Calculated properties

MgPt2Ga in P4/mmm, Ag_Pt, 1 in 16 / DFT-PBEsol / density of states within about 0.4 eV of the Fermi level 0.285 states/eV per atom